Task: estimate the r²SCANh result for Mg24Zn4Ni3SnO32 [I4/mmm].
Answer: formation energy -2.57 eV per atom

Q: What does r2SCAN give for Rh5Pb3 [Pbam]?
A: The formation energy is 0.01 eV per atom.

Task: estimate the r2SCAN result for Nb4BeC2 [C2/m].
Answer: formation energy -0.35 eV per atom

Q: What does r2SCAN give for LaRhCu [Imma]?
A: The formation energy is -0.50 eV per atom.

Task: estimate the HSE06 result for YScN2 [R-3m].
Answer: formation energy -1.88 eV per atom

Task: estimate the r2SCAN result for Ba2BiGa11O20 [Cm].
Answer: formation energy -2.19 eV per atom

Task: estimate the r2SCAN result for Na3Sr2TaO6 [Fddd].
Answer: formation energy -2.65 eV per atom

Task: estimate the HSE06 result for Mg2ZnO3 [Cmc21].
Answer: formation energy -2.32 eV per atom